DFT results

* monolayer CuGaP$_{2}$Se$_{6}$ in the CuInP$_{2}$S$_{6}$ structure, lowest form kept from a search in a 1×2 cell, on the polar form's lattice, space group P21: r2SCAN+rVV10 (remark: not checked against measurements; only roughly relaxed, and may have returned to the polar or another known form) E − E$_{polar}$ 44 meV per 10-atom cell, absolute value of the vacuum-level step across it 0.00 V, height difference h between the uppermost and lowermost atomic planes 3.90 Å
* a CuInP2S6-type monolayer of CuInP2Se6, at +2% biaxial strain, in a form with the mobile ion in the middle plane, moved towards the phosphorus, on the polar form's lattice: DFT-PBEsol (remark: not checked against measurements) E − E$_{polar}$ 104.52 meV per 10-atom cell
* monolayer CuBiP$_{2}$Se$_{6}$ in the CuInP$_{2}$S$_{6}$ structure, in a form that is antipolar, with alternate rows of cells reversed, on the polar form's lattice: DFT-PBEsol (remark: not checked against measurements) E − E$_{polar}$ -74.1 meV per 10-atom cell
* monolayer AgLaP2Se6 in the CuInP2S6 structure, in a form with no polar shift, on the polar form's lattice: HSE06 on r2SCAN+rVV10 geometries (remark: not checked against measurements) E − E$_{polar}$ 137.93 meV per 10-atom cell